crystal	space group	system	method	remark	result
wurtzite AlN	P63mc	Sc_Al-V_Al associate, charge -3, atom: N with 3 Al at 1.78 to 1.80 Å, 2.1 Å from the defect	r2SCAN	-	N Bader charge q (ground state) -2.33 e; change in N Bader charge relative to the perfect crystal 0.07 e
monoclinic HfO2(-111) fluorinated to 18.3 F atoms/nm²	-	N atom (bonded to 2 C and Zr, and to Hf of the surface; one of 2 alike) of intact adsorbed Zr(NMe2)4, areal coverage of 0.76 per square nanometer	r2SCAN on r2SCAN+rVV10 geometries	the surface is metastable, as it has a lower form; a bond of the surface opens	ground-state QTAIM charge of N -1.26 e; N Bader charge (core-hole state, incl. hole charge) -1.20 e; number of electrons gained by the adsorbate on core-hole formation from Bader analysis, which overestimates the charge transfer 0.21; range (max − min) of N 1s shifts over like atoms in the initial-state approximation 0.34 eV